Simulation summary

Ga-site vacancy with H added, near the interface of SiO2 on the polar faces of GaN, in the GaN, 3.3 Å away from interface 1 with SiO2, gallium face (0001) by HSE (remark: one site in one model) -> net magnetic moment (spin only) in charge state 0 2 μ_B, d_min of the H atom (bond to N, q = 0) 1.022 Å, net atomic charge on the H atom from IAO population analysis, charge state 0 0.30 e, maximum on-site spin moment from Hirshfeld partitioning, on N, charge state 0 0.79 μ_B
V_O defect in the interface region of a-La2O3 on a-SiO2, layer: amorphous SiO2, distance from interface 1: 3.3 Å, bonded atoms: 2 Si by HSE (remark: one site in one model) -> net magnetic moment (spin only) in charge state +1 1 μ_B, shortest distance between Si atoms on opposite sides of the vacancy, charge state +1 3.88 Å, maximum on-site spin moment from Hirshfeld partitioning, on Si, charge state +1 0.66 μ_B
an O vacancy near the interface of HfO2/SiO2 on Si(001), 1.8 Å into the amorphous HfO2 from interface 3, the second interface of SiO2 with HfO2, at a site bonded to 3 Hf by HSE (remark: one site in one model) -> net magnetic moment (spin only) in charge state +2 0.00 μ_B, shortest distance between Hf atoms on opposite sides of the vacancy, charge state +2 3.49 Å
As on Si's site near the interface of Si4O5N2 on Si(001), 1.6 Å into the amorphous Si4O5N2 from interface 2, at a site bonded to 1 N + 3 O by HSE (remark: one site in one model) -> net magnetic moment (spin only) in charge state -1 0.00 μ_B, d_min of the As atom (bond to O, q = -1) 1.795 Å, net atomic charge on the As atom from IAO population analysis, charge state -1 1.13 e
interstitial O atom in the vicinity of the a-HfO2/a-InGaZnO4 interface, interface 1, depth 0.0 Å (a-HfO2), coordinated by 2 O at charge +2 and by 1 Ga, 1 Hf, 1 Zn at charge -2 by HSE (remark: one site in one model; its depth differs with its charge) -> net magnetic moment (spin only) in charge state +2 0.00 μ_B, shortest interatomic distance from the O atom to a bonded neighbor, O, charge state +2 1.408 Å, net atomic charge on the O atom from IAO population analysis, charge state +2 -0.02 e
H atom in an interstitial position near the boundary between orthorhombic Hf0.5Zr0.5O2(100) and amorphous SiO2, 1.8 Å from interface 1 in a-SiO2, bonded to 1 O for q = +1 and to 1 Si for q = -1 by HSE (remark: one site in one model; its depth differs with its charge) -> net magnetic moment (spin only) in charge state +1 0.00 μ_B, d_min of the H atom (bond to O, q = +1) 0.966 Å, net atomic charge on the H atom from IAO population analysis, charge state +1 0.41 e
S at the Si site with added H near the SiO2/Si(001) interface, interface structure 3, z = 3.7 Å into Si, with z = 0 at interface 1 by HSE (remark: one site in one model) -> net magnetic moment (spin only) in charge state 0 1 μ_B, maximum on-site spin moment from Hirshfeld partitioning, on Si, charge state 0 0.24 μ_B
S_O near the a-HfO2/monolayer MoS2 interface, layer: amorphous HfO2, distance from interface 2: 1.4 Å, bonded atoms: 4 Hf by HSE06+D3(BJ) (remark: one site in one model) -> net magnetic moment (spin only) in charge state +1 1 μ_B, d_min of the S atom (bond to Hf, q = +1) 2.538 Å, net atomic charge on the S atom from IAO population analysis, charge state +1 -0.24 e, maximum on-site spin moment from Hirshfeld partitioning, on S, charge state +1 0.65 μ_B
missing O atom near the interface of SiO2 on a relaxed Si0.25Ge0.75(001) substrate, layer: amorphous SiO2, distance from interface 2: 1.6 Å, bonded atoms: 2 Si by HSE (remark: one site in one model) -> net magnetic moment (spin only) in charge state +1 1 μ_B, shortest distance between Si atoms on opposite sides of the vacancy, charge state +1 3.93 Å, maximum on-site spin moment from Hirshfeld partitioning, on Si, charge state +1 0.54 μ_B
interstitial O atom in the vicinity of the a-Al2O3/a-InGa3Zn2O8 interface, 6.9 Å from interface 2 in a-InGa3Zn2O8, bonded to 2 O for q = +2 and to 1 Ga + 2 In for q = -2 by HSE (remark: one site in one model; the defect moves or rebonds away from this site; its depth differs with its charge) -> net magnetic moment (spin only) in charge state -2 0.00 μ_B, d_min of the O atom (bond to Ga, q = -2) 1.825 Å, net atomic charge on the O atom from IAO population analysis, charge state -2 -0.80 e
P on In's site near the interface of Al2O3 on In-terminated InP(001), 3.0 Å into the InP from interface 1, the upper cation-terminated (001) face of InP against Al2O3, at a site bonded to 4 P by HSE (remark: one site in one model) -> net magnetic moment (spin only) in charge state +1 1 μ_B, shortest interatomic distance from the P atom to a bonded neighbor, P, charge state +1 2.266 Å, net atomic charge on the P atom from IAO population analysis, charge state +1 0.28 e, maximum on-site spin moment from Hirshfeld partitioning, on P, charge state +1 0.32 μ_B
interstitial O near the SiO2/4H-SiC interfaces on both polar faces, 2.0 Å into the amorphous SiO2 from interface 2, the C face, (000-1), of 4H-SiC against SiO2, bonded to 1 O + 1 Si at charge 0, bonded to 2 Si at charge -2 by HSE (remark: one site in one model) -> net magnetic moment (spin only) in charge state 0 0.00 μ_B, shortest interatomic distance from the O atom to a bonded neighbor, O, charge state 0 1.449 Å, net atomic charge on the O atom from IAO population analysis, charge state 0 -0.46 e
H at an interstitial site near the interface between the MoS2 monolayer and its amorphous SiO2 overlayer, depth 0.4 Å in 1L-MoS2 (from interface 2), 1 O neighbours at q = +1, 1 S neighbours at q = -1 by HSE06+D3(BJ) (remark: one site in one model) -> net magnetic moment (spin only) in charge state -1 0.00 μ_B, d_min of the H atom (bond to S, q = -1) 1.393 Å, net atomic charge on the H atom from IAO population analysis, charge state -1 0.03 e
interstitial O near the interface of amorphous Al2O3 on β-Ga2O3(-201), 0.7 Å into the β-Ga2O3 from interface 1, bonded to 1 Al + 1 Ga + 1 O at charge +1, bonded to 3 Al at charge -2 by HSE (remark: one site in one model) -> net magnetic moment (spin only) in charge state +1 1 μ_B, shortest interatomic distance from the O atom to a bonded neighbor, O, charge state +1 1.290 Å, net atomic charge on the O atom from IAO population analysis, charge state +1 -0.16 e, maximum on-site spin moment from Hirshfeld partitioning, on O, charge state +1 0.44 μ_B
additional germanium atom in an amorphous Si-rich SiN:H matrix with 13 atomic percent hydrogen, in the +4 charge state, mean over the most stable site of each cell by r²SCAN (remark: the glass is a bond-switching model) -> net magnetic moment (spin) 0.0 μ_B
As on Al's site near the interface of Al2O3 on cation-terminated In0.5Ga0.5As(001), 1.5 Å into the amorphous Al2O3 from interface 1, the upper cation-terminated (001) face of In0.5Ga0.5As against Al2O3, at a site bonded to 4 O by HSE (remark: one site in one model) -> net magnetic moment (spin only) in charge state 0 0.00 μ_B, d_min of the As atom (bond to O, q = 0) 1.732 Å, net atomic charge on the As atom from IAO population analysis, charge state 0 1.34 e
near-interface O vacancy complexed with 2 H atoms at a-Al2O3/monolayer MoS2, 1.5 Å from interface 1 on the amorphous Al2O3 side by HSE06+D3(BJ) (remark: one site in one model) -> net magnetic moment (spin only) in charge state +2 0.00 μ_B
an O vacancy with added N near the interface of amorphous ZrO2 on amorphous Al2O3, 0.1 Å into the amorphous Al2O3 from interface 1 by HSE (remark: one site in one model) -> net magnetic moment (spin only) in charge state +1 0.00 μ_B, d_min of the N atom (bond to O, q = +1) 1.484 Å, net atomic charge on the N atom from IAO population analysis, charge state +1 -0.65 e
O vacancy decorated with 2 H atoms in the interfacial region of HfO2/SiO2 on Si0.75Ge0.25(001) strained to Si, at a depth of 1.3 Å in a-SiO2 from interface 1, its boundary with the upper Si0.75Ge0.25(001) surface by HSE (remark: one site in one model; the passivant doesn't stay bonded at the defect; its depth differs with its charge) -> net magnetic moment (spin only) in charge state +1 1 μ_B, maximum on-site spin moment from Hirshfeld partitioning, on Si, charge state +1 0.32 μ_B
Fe on Hf's site in free-standing monolayer 1T-HfSe2 by HSE (remark: the spin is unsure; a carrier spreads over the cell; such sites, shapes and spins missed their lab check) -> net spin polarization N_↑ − N_↓ in the 0 charge state 6 μ_B
free-standing ML WSi2N4 with C incorporated on an interior N lattice site by HSE (remark: a carrier spreads over the cell; such sites, shapes and spins missed their lab check) -> net spin polarization N_↑ − N_↓ in the 0 charge state 1 μ_B, distance from C to the nearest Si atom, charge state q = 0 1.78 Å, net atomic charge of C from Bader analysis, charge state 0 -1.82 e
O vacancy with added N near the amorphous Al2O3/amorphous InGaZnO4 interface, 6.6 Å from interface 2 on the amorphous InGaZnO4 side by HSE (remark: one site in one model; the defect moves or rebonds away from this site) -> net magnetic moment (spin only) in charge state +5 0.00 μ_B, d_min of the N atom (bond to O, q = +5) 1.220 Å, net atomic charge on the N atom from IAO population analysis, charge state +5 0.35 e
interstitial O atom in the vicinity of the a-HfO2/a-InGaZn4O7 interface, within the a-InGaZn4O7 film, 5.1 Å away from interface no. 2, (2 Ga, 2 Zn)-coordinated at net charge 0, (2 Ga, 2 Zn)-coordinated at net charge -2 by HSE (remark: one site in one model; the defect moves or rebonds away from this site) -> net magnetic moment (spin only) in charge state -2 0.00 μ_B, d_min of the O atom (bond to Ga, q = -2) 1.931 Å, net atomic charge on the O atom from IAO population analysis, charge state -2 -0.98 e
an O vacancy with added NH near the interface of SiO2 on Si0.75Ge0.25(001) strained to Si, 0.3 Å into the Si0.75Ge0.25 from interface 1 by HSE (remark: one site in one model) -> net magnetic moment (spin only) in charge state 0 0.00 μ_B